formula	symmetry	theory	electronic DOS in a window of about ±0.4 eV centered on the Fermi energy [states/eV per atom]	enthalpy of mixing ΔH_mix from the R3m end members Ti₂VTa₂C₅ and Hf₂VTa₂C₅ [meV/atom]
Hf₃TiV₂Ta₄C₁₀	Pm	hybrid DFT (HSE06)	0.236	5.746